r2SCAN gives Y$_{4}$MgSe$_{5}$ in I4/m, No. 87 a formation energy of -1.86 eV per atom.

r2SCAN+rVV10 predicts that NH$_{4}$SbCl$_{6}$ in C2/c, No. 15 has a formation energy of -0.86 eV per atom.

r2SCAN gives Sc3BC3 in Cmcm a formation energy of -0.68 eV per atom.

r2SCAN+rVV10 predicts that K$_{3}$ScNp$_{2}$Te$_{6}$ in C2/m, No. 12 has a formation energy of -1.44 eV per atom.

r2SCAN predicts that Sr$_{2}$RhPt$_{3}$Si$_{4}$ in P$\bar{4}$m2, No. 115 has a formation energy of -0.98 eV per atom.

r2SCAN gives Y$_{2}$Zr$_{2}$GaSb in I4mm, No. 107 a formation energy of -0.72 eV per atom.

r2SCAN gives Ca5Sn3Br in C2/m a formation energy of -1.01 eV per atom.

r2SCAN gives TiNi3Al2 in P4/mmm a formation energy of -0.58 eV per atom.

r2SCAN+U gives LiMnFeF$_{6}$ in P321, No. 150 a formation energy of -2.90 eV per atom.

r2SCAN predicts that CuZnPtO$_{4}$ in Imma, No. 74 has a formation energy of -0.97 eV per atom.

r2SCAN+rVV10 predicts that RbKAs$_{3}$ in Fmmm, No. 69 has a formation energy of -0.53 eV per atom.

r2SCAN predicts that CaPtSn$_{2}$ in P2$_{1}$/m, No. 11 has a formation energy of -0.73 eV per atom.

r2SCAN+rVV10 predicts that antiperovskite Sr3SnO in Pm-3m has a formation energy of -1.74 eV per atom.

r2SCAN+rVV10 predicts that Tl$_{9}$InTe$_{6}$ in I4/m, No. 87 has a formation energy of -0.37 eV per atom.

r2SCAN+rVV10 predicts that Ca$_{5}$As$_{2}$ in P$\bar{1}$, No. 2 has a formation energy of -0.94 eV per atom.

r2SCAN+rVV10 gives CsRb$_{3}$W$_{2}$S$_{8}$ in P$\bar{3}$m1, No. 164 a formation energy of -1.08 eV per atom.

r2SCAN+rVV10 predicts that CsTc$_{3}$Se$_{4}$Br$_{2}$ in P2$_{1}$/c, No. 14 has a formation energy of -0.94 eV per atom.

r2SCAN gives Rb$_{2}$SbOF$_{5}$ in I4mm, No. 107 a formation energy of -2.62 eV per atom.

r2SCAN predicts that LaPt$_{2}$GeSb in P2$_{1}$/m, No. 11 has a formation energy of -1.04 eV per atom.

r2SCAN+rVV10 gives KMo$_{2}$O$_{2}$F$_{9}$ in P2/c, No. 13 a formation energy of -2.78 eV per atom.

r2SCAN gives Sr$_{2}$Pd$_{3}$Ge$_{2}$ in C2/m, No. 12 a formation energy of -0.71 eV per atom.

r2SCAN+U+rVV10 gives Tl$_{2}$NiI$_{6}$ in C2/m, No. 12 a formation energy of -0.31 eV per atom.

r2SCAN predicts that OsSi$_{2}$ (osmium disilicide) in C2/m, No. 12 has a formation energy of -0.41 eV per atom. Experiment gives OsSi2 (Cmce) a formation enthalpy of -24.6 kcal/mol (298 K).

r2SCAN gives LiGdOSe in P4/nmm, No. 129 a formation energy of -2.61 eV per atom.

r2SCAN predicts that CaY$_{3}$Au$_{2}$ in Pmc2$_{1}$, No. 26 has a formation energy of -0.68 eV per atom.

r2SCAN gives LiPaNSe in R$\bar{3}$m, No. 166 a formation energy of -1.76 eV per atom.

r2SCAN+U gives K$_{3}$Co$_{2}$O$_{4}$ in C2/c, No. 15 a formation energy of -1.40 eV per atom.

r2SCAN predicts that Ni2Rh9Ir in P4/mmm has a formation energy of 0.01 eV per atom.

r2SCAN gives ZrTi3 in Pmmn a formation energy of 0.05 eV per atom.

r2SCAN+U gives Co$_{6}$(P$_{3}$O$_{10}$)(P$_{2}$O$_{7}$)$_{2}$ in P2$_{1}$/m, No. 11 a formation energy of -2.12 eV per atom.

r2SCAN gives Ca$_{2}$AgAu$_{4}$Ge$_{3}$ in P$\bar{4}$m2, No. 115 a formation energy of -0.43 eV per atom.

r2SCAN predicts that MgCu8In3 in P3m1 has a formation energy of -0.07 eV per atom.